DFT results

formula & symmetry & theory & result \\
\hline
ordered Hg0.6Zn0.4S & R3m & r2SCAN meta-GGA & hole conductivity effective mass (directional harmonic mean) 0.189 m0 \\
SrAg2Se2 & P-3m1 & SCAN & hole conductivity effective mass (directional harmonic mean) 0.284 m0 \\
MgBeZn2S4 & P3m1 & r2SCAN meta-GGA & hole conductivity effective mass (directional harmonic mean) 0.618 m0 \\
Na2AuCoO4 & Cm & r²SCAN+rVV10 & hole conductivity effective mass (directional harmonic mean) 4.326 m0; largest on-site spin moment 1.618 μB \\